{"compound": "chalcopyrite CuBSe2", "space_group": "I-42d", "system": "temperature: 300, mass of: B, mass: 1.0", "method": "Boltzmann equation in r2SCAN, with B's mass set to 1", "directionally averaged κ_L at 300 K from the r2SCAN phonon BTE with one element's mass altered [W/m-K]": 7.64, "largest eigenvalue of κ_lat (r2SCAN, phonon BTE, T = 300 K, one element's mass altered) [W/m-K]": 8.50, "smallest principal component of the lattice thermal conductivity tensor at 300 K from the Boltzmann transport equation with r²SCAN and a modified mass for one element [W/m-K]": 7.22, "r2SCAN-BTE phonon thermal conductivity anisotropy factor (highest/lowest direction) at 300 K after changing the atomic mass of one element": 1.18, "direction-averaged κ_L at 300 K without isotope scattering (r2SCAN phonon BTE, modified atomic mass for one element) [W/m-K]": 7.76, "mean relative phonon linewidth at 300 K (BTE, r2SCAN, one element's mass changed) [%]": 1.51}
{"compound": "CeRh4Zn3", "space_group": "R-3m", "method": "DFT (r2SCAN)", "shear modulus of elasticity [GPa]": 40, "Young's modulus of elasticity [GPa]": 111}